First-principles data

Crystal & Symmetry & System & Functional & Remark & Result \\
\hline
gas-phase dissociative electron attachment e⁻ + GeH3(iBu) → GeH3 + iBu⁻ & - & - & ωB97M-V//ωB97X-D3(BJ) & not checked against measurements & thermochemical threshold at 0 K 3.12 eV \\
an adlayer of NO on Si-terminated TiSi(210) (axes b < c < a) & - & 0.97 nm² cell & r²SCAN+rVV10//rev-vdW-DF2 & not checked against measurements; the surface itself rearranges; at best metastable in rev-vdW-DF2; lies above a mixture of thinner and denser layers in rev-vdW-DF2 & adsorption energy per adsorbate averaged over the adlayer, 10.3 per square nanometre, negative if bound -2.20 eV \\
clean Ir(111) & - & surface Ir atom (bonded to 9 Ir, and to B of the adsorbate; 0.1 Å above the adsorbate-free surface's top heavy atom) beside reacted BH3 (split into BH (on Ir) and 2 × H (on Ir)), adsorption density 0.98 nm⁻² & r²SCAN on r²SCAN+rVV10 geometries & other products may be lower & Q$_{Bader}$ of Ir (ground state) -0.20 e; Bader atomic charge q(Ir) in the core-hole final state, hole charge counted -0.34 e \\
amorphous Si$_3$N$_4$ surface with 4.3 NH$_2$ nm⁻² and 4.3 NH nm⁻² & - & MoO2Cl2 adsorbed on a full inhibitor layer of 1,2-ethanedithiol (bound by ethanedithiol + NH2* → C2H5S2* + NH3; 3.4 per nm²), lateral cell area 1.16 nm², under 10 Pa of gas & transition-state theory on ωB97M-V//r²SCAN+rVV10 & not checked against measurements; one patch of a glass that a learned potential made; the reference layer relaxed to a lower form; the slab has a lower form; with estimated vibrations & log10 θ$_{mol}$,eq (fractional, non-reactive) at 400 °C -8.5 \\
hydroxylated w-ZnO(0001) with a bridging OH density of 5.6 nm⁻² & - & band of the bend of OH bonded to three Zn (the higher in wavenumber of 2 such; one mode per cell) at the reacting site after the step O-H* + MoO2Cl2 → O-MoO2Cl* + HCl, supercell cross-section 1.1 nm² & PBEsol & not checked against measurements; the slab has an unscreened polarization field; the product may have lower forms & I$_{IR}$ per cell (E ⊥ surface) 0.1 km/mol \\
polar Pca2₁ phase of HfO$_2$ with 12.5 cat.% Te & - & stress-free, single Hf$_{28}$Te$_4$O$_{64}$ special quasirandom structure, collective polarization reversal through the Pbcm intermediate with oxygen crossing the cation planes & r²SCAN+rVV10 & this method missed its lab check; real films switch at far lower fields & intrinsic switching field from the maximum slope of the energy path, forward 19.5 MV/cm; intrinsic coercive field from max. dE/dP along the path, backward switching 20.4 MV/cm \\
F-loss channel forming IrF$_2$(OH)⁻ in DEA to gaseous IrF$_3$(OH) & - & - & r²SCAN-D4//ωB97X-D3(BJ) & not checked against measurements & thermochemical threshold at 0 K 1.83 eV \\
a Si dangling bond (backed by three O) near the interface of SiO2 on Si0.75Ge0.25(001) strained to Si & - & 3.6 Å into the amorphous SiO2 from interface 2, total charge 0, reaction: Si• + HF → Si-F + H & r²SCAN + harmonic transition-state theory & one path at one site in one model; the released atom ends up bonded, not free; only H's modes are counted; no tunnelling; not checked against measurements & deuterium kinetic isotope effect (k$_H$/k$_D$) on the forward rate constant at 125 °C 4.7; deuterium kinetic isotope effect (k$_H$/k$_D$) on the forward rate constant at 400 °C 2.6 \\
chromium-doped wurtzite AlN (16.7% of cation sites) & - & fully relaxed, single Al$_{40}$Cr$_8$N$_{48}$ SQS & HSE06 & the same calculation in r2SCAN+rVV10 missed its lab check & kt² 14.8 % \\
scandium-doped wurtzite GaN (8.33% of cation sites) & - & (0001) film, 0% biaxial strain, one Ga$_{44}$Sc$_4$N$_{48}$ SQS, single-domain & PBEsol & the same calculation in r2SCAN+rVV10 missed its lab check & d$_{33}$,f along the film normal 2.83 pm/V \\
polar orthorhombic (Pca21) ZrO2 with Tb on 6.25% of the cation sites and compensating vacancies on 1.56% of the O sites & - & stress-free, one quasi-random Zr30Tb2O63 cell & r²SCAN+rVV10 & not checked against measurements & B$_{VRH}$ 212 GPa; arithmetic mean of the Voigt and Reuss shear moduli 98 GPa \\
hcp Ru(0001) interlayer of 2 atomic planes between fcc Cu(111) leads & - & listed from the bottom up, coherent, strained by up to 6.5%, close-packed rows parallel, the two leads aligned & PBEsol & the same calculation in r2SCAN missed its lab check; an idealized interface; a layer is distorted or partly rebuilt & adhesion energy of the Ru/upper Cu interface 3.79 J m⁻² \\
dissociation of isolated PO⁻ to the P⁻ + O limit & - & - & ωB97M-V//ωB97X-D3(BJ) & not checked against measurements & fragmentation energy at 0 K 6.50 eV \\
gas-phase ligand substitution of HfI$_4$ with SiH$_3$N(CH$_3$)$_2$, giving Hf(N(CH$_3$)$_2$)I3 and releasing SiH$_3$I & - & - & PBE0-D3(BJ)//ωB97X-D3(BJ) & not checked against measurements & enthalpic barrier at 298 K from infinitely separated reactants along the singlet reaction path 26.6 kJ mol⁻¹ \\
Ru(0001), with a quarter layer of O in hcp hollows (2×2) & - & C atom (bonded to 3 H and C) of intact adsorbed RuCpEt(CO)2, coverage 0.99 per nm² & PBEsol ΔSCF on r²SCAN+rVV10 geometries & not checked against measurements; at best metastable, as a reacted form is lower; the hole is probably overscreened in this small cell & core-level C 1s binding-energy shift (relative to C bonded to 3 H and C in gaseous RuCpEt(CO)2, after adding the adsorbate-free surface's work function) -0.21 eV \\
the aqueous oxidation of the Ge-Ge bond of GeH2(GeH3)-GeH3 (a cluster model of germanium) by H2SO5 & - & 3 further explicit waters, etchant at 1 mol/L, its parts already together, one-step oxidation & LC-ωPBE-D3(BJ)/SMD//B3LYP-D4 & this method missed its lab check & G$_{rel}$ of the reactant complex (RC) at 25 °C, with the infinitely separated reactants set to zero 25.2 kJ mol⁻¹; Gibbs energy of the transition state relative to the separated reactants (2 Ge-O bonds form, Ge-Ge breaks and O-O breaks, 25 °C) 168.1 kJ/mol; ΔG of the product complex vs. separated reactants (25 °C) -358.4 kJ mol⁻¹ \\
(bis(trimethylsilyl)amido)diethylindium adsorbed on hydroxylated α-Al2O3(0001), with 15.3 bridging OH per nm² & - & coverage 0.73 per nm², intact & rev-vdW-DF2//r²SCAN+rVV10 & not checked against measurements & adsorbate binding energy E$_b$ (more negative = stronger binding) -1.29 eV \\
zinc-blende SiGe & F$\bar{4}$3m & vacancy on the silicon sublattice (VSi), an ordered alloy, charge +1, spin 1/2, about C3v symmetry, nucleus: Ge with 3 Si at 2.41 Å, with the most spin & HSE06 & sensitive to the k-mesh; rough, as it's sensitive to the k-mesh; the isotropic part lacks core polarization & isotropic hyperfine coupling A$_{iso}$ of the ⁷³Ge nucleus -182 MHz; ⁷³Ge axial hyperfine parameter b (defined by A∥ = a + 2b) -20.1 MHz \\
non-crystalline HfO$_2$ layer over a non-crystalline Al$_2$O$_3$ underlayer & - & Hf atom (bonded to 5 O at 2.03 to 2.31 Å; 2.1 Å from the defect's centre; 2.8 Å into the amorphous HfO2 from the interface) at an O vacancy (charge -1; spin moment 1 μB; 1.7 Å into the amorphous HfO2 from the interface) in a stack & PBEsol ΔSCF on HSE06 geometries & atoms' shifts narrowly missed their lab check; one small model of the interface; the mean of any spin-split line; includes a wider rearrangement of the stack; the frozen core made Hf's shifts 21% too large in test molecules & Hf 4f core-level shift with respect to the mean binding energy in the interior of a-HfO$_2$ without the defect -0.93 eV \\
pair of neutral O and Pb atoms in vacuum & - & lowest-energy electronic solution found, vs. two non-interacting atoms & scalar-relativistic PBE0 & not checked against measurements & interaction energy at a separation of 0.5 Å 1040.8 eV; interaction energy at a separation of 0.6 Å 581.4 eV; interaction energy at a separation of 0.7 Å 338.6 eV; interaction energy at a separation of 0.8 Å 204.2 eV \\
baddeleyite-type HfO$_2$ & - & pair made of an aluminum substitutional on hafnium and a fluorine interstitial defect (Al$_\text{Hf}$–F$_\text{i}$), charge -2, on the O site with 3 Hf at 2.04 to 2.14 Å, atom: O with 1 Al at 1.83 Å, 2 Hf at 2.06 to 2.07 Å and 1 F at 2.37 Å, 1.8 Å from the defect & r²SCAN & - & QTAIM atomic charge of O in the ground state -1.39 e; defect-induced change in the Bader charge on oxygen -0.10 e \\
gas-phase abstraction Pt(CH3)2(cod) + OH → Pt(CH2)(CH3)(cod) + H2O & - & cod: 1,5-cyclooctadiene & ωB97M-V//ωB97X-D3(BJ) & this method missed its lab check on transition metals' reaction enthalpies & enthalpy change from reactants to products at 298 K -84.7 kJ mol⁻¹; reaction free energy ΔG at 100 °C and 1 bar -89.6 kJ mol⁻¹; reaction free energy ΔG at 200 °C and 1 bar -91.0 kJ mol⁻¹; reaction free energy ΔG at 300 °C and 1 bar -92.5 kJ mol⁻¹; reaction free energy ΔG at 400 °C and 1 bar -94.0 kJ mol⁻¹ \\
CH$_2$C* → CHC* + H* on the Si-terminated (10$\bar{1}$1) surface of hexagonal MoSi$_2$ & - & - & rev-vdW-DF2 & this method missed its lab check & activation barrier relative to the adsorbed reactant 1.41 eV \\
the reaction P2* → 2 P* on Mo(321) & - & - & harmonic transition-state theory on r²SCAN+rVV10//rev-vdW-DF2 & the same calculation in rev-vdW-DF2 missed its lab check on barriers; no saddle, as the path falls straight to the products & base-10 logarithm of the forward reaction rate constant in s⁻¹ at 200 °C 11.1; base-10 logarithm of the forward reaction rate constant in s⁻¹ at 300 °C 11.4; base-10 logarithm of the forward reaction rate constant in s⁻¹ at 400 °C 11.6; log10(k$_{rev}$/s⁻¹) at 300 °C, per site at unit coverages -3.2 \\
Al & Fm$\bar{3}$m & Ir substituting for Al at the (111) coherent twin boundary, relative to the bulk site & PBEsol on rescaled r²SCAN geometries (VASP) & not checked against measurements & E$_{seg}$ (hexagonal stacking, 0.0 Å from the fault midplane) 0.006 eV; site energy at 2.3 Å from the fault center (cubic stacking) 0.177 eV; site energy at 4.6 Å from the fault center (cubic stacking) -0.028 eV \\
clean Si-Co-Si trilayer-terminated CoSi$_2$(111) & - & surface Co atom (bonded to H and 7 Si; 0.6 Å below the adsorbate-free surface's top heavy atom) beside reacted H2S (split into SH (on Co and Si) and H (on Co)), adsorption density 0.91 nm⁻² & r²SCAN ΔSCF on r²SCAN+rVV10 geometries & its lab check passed, but had no case like this; other products may be lower & Co 2p3/2 binding energy shift relative to the substrate peak 0.00 eV; Co 2p3/2 XPS shift due to initial-state effects, measured from the substrate's own peak 0.08 eV; Co 2p3/2 final-state shift vs. the substrate line -0.08 eV \\
otherwise H-saturated Ge(001)-2×1 with in-plane strain ε∥ = +1.5% & - & reaction Cl* + H* → HCl(g) (recombinative desorption; both atoms leave one Ge atom) with both atoms from the first of two neighbouring top atoms that aren't dimerised (GeH-Cl and GeH-H), periodic surface cell, 2.64 nm² & ωB97M-V//r²SCAN+rVV10 & not checked against measurements & overall reaction energy, products separated 1.66 eV; reaction energy, final state = products on the surface before desorption 1.46 eV; energy needed to release the adsorbed product into the gas phase 0.20 eV \\
clean W(110) & - & reaction [C5H14NSi]* + Si2Cl6 → Cl* + [C5H14NSi]Si(SiCl3)Cl2* at a full inhibitor layer of (dimethylamino)trimethylsilane (bound by SiMe3(NMe2) → SiC5H14N* + ½ H2; 2.0 per nm²), lateral cell area 1.48 nm², under 10 Pa of gas & transition-state theory on optB88-vdW//r²SCAN+rVV10 & not checked against measurements; an unconfirmed saddle; with estimated vibrations & log10 of the first-order rate constant for reaction of the adsorbed species, in s⁻¹, at 400 °C 3.7 \\
reaction Mo(N(CH3)2)(NH)* → Mo(HN(CH3)2)N* on Mo/N-terminated β-Mo2N(001) & - & - & harmonic transition-state theory on RPBE//rev-vdW-DF2 & - & base-10 logarithm of the forward reaction rate constant in s⁻¹ at 200 °C -2.5; base-10 logarithm of the forward reaction rate constant in s⁻¹ at 300 °C 0.4; base-10 logarithm of the forward reaction rate constant in s⁻¹ at 400 °C 2.5 \\
RuO$_2$/Ru(11$\bar{2}$0) interface with hcp Ru and a thin melt-quenched RuO$_2$ layer & - & overlayer of 41 atoms/nm², configurational average (n = 2), 80 Å² surface supercell & r²SCAN + Boltzmann transport & this method missed its lab check; a learned potential made the layer & degree of diffuse electron scattering, 1 - p (0 when purely specular) 0.771; dρ/d(1/t) per surface in the thick-film limit, averaged over transport directions 5.94 μΩ cm nm; surface-scattering contribution to the resistivity–thickness product per surface, thick-film limit, current along [0001] 3.45 μΩ cm nm; surface-scattering contribution to the resistivity–thickness product per surface, thick-film limit, current along [1$\bar{1}$00] 8.43 μΩ cm nm \\
gas-phase dissociative electron attachment e⁻ + Si(O)HMe → Si(O)Me + H⁻ & - & - & ωB97M-V//ωB97X-D3(BJ) & not checked against measurements & thermochemical threshold at 0 K 2.82 eV \\
gas-phase ion-pair formation e⁻ + MoCp(OH)2 → Mo(OH)2⁺ + Cp⁻ + e⁻ & - & - & r²SCAN-D4//ωB97X-D3(BJ) & not checked against measurements; a ground state's spin is unsure & thermochemical threshold at 0 K 8.65 eV \\